Calculated properties

At the DFT-r2SCAN level, O on N's site next to Sc on Ga's site in wurtzite GaN (P63mc) (in its lowest form at each charge) (remark: not checked against measurements) shows a min eig(Pij), elastic dipole tensor, q = +1, EF − E_VBM = 0 (positive for expansion) of 2.7 eV, a median eigenvalue of Pij for q = +1 and EF = Ev (positive = lattice expansion) of 8.8 eV and a maximum eigenvalue of the elastic dipole tensor Pij for q = +1 and EF = E_VBM (positive = expansive) of 10.5 eV.
At the ωB97M-V/SMD//B3LYP-D4 level, the aqueous MoO2(OH)-OMoO2OH + HBr reaction (Mo–O cleavage, MoO3 cluster model) (3 more waters included explicitly, 1 mol dm⁻³ etchant with its components already associated, metal first takes up the new ligand) (remark: this method missed its lab check; the change with temperature is unreliable; the vibrations don't confirm a saddle; the metal has fewer neighbors than in many solids, so may react far more easily than its film; the metal may hold too few waters; ωB97M-V's barriers on metals are below measured ones; forms with a further bridge, which can be much lower, were left out) shows a largest free energy barrier at 80 °C measured from the reactants or any preceding minimum of 46.5 kJ/mol and a log10 of the Eyring rate constant per bond (s⁻¹) at 80 °C and 1 M preassociated etchant of 6.0.